{"formula": "monoclinic Cu2ZnSnTe3S", "sg": "Cm, No. 8", "xc": "the study of doping limits (r2SCAN+rVV10, against HSE06's band edges)", "n-type doping limit below the conduction-band bottom [eV]": 0.14, "p-type doping limit above the valence-band top [eV]": -0.22}